third transition state in the aqueous cleavage of the Sn-N bond of Sn(OH)3-NHSn(OH)3 (a cluster model of the oxidised surface of a nitride of Sn) by HF2⁻, 3 further explicit waters, etchant at 1 mol/L, a path on which the metal first binds the new group; at this point: Sn-N breaks by ωB97M-V/SMD//B3LYP-D4 => Sn-N Wiberg bond order (bond to the leaving group) 0.07